Task: estimate the r2SCAN+rVV10 result for CaNi5 (P6/mmm).
Answer: site magnetic moment (max.) 0.62 μB, magnetisation μ0M 0.38 T, abs(P(EF)) 69 % and FM stabilisation energy against the most favourable competing order 30 meV per magnetic atom

Task: estimate the r2SCAN+U result for Mg1 Mn1 O4 Ti1 (P4322).
Answer: site magnetic moment (max.) 4.17 μB, magnetisation μ0M 0.00 T and FM stabilisation energy against the most favourable competing order -31 meV per magnetic atom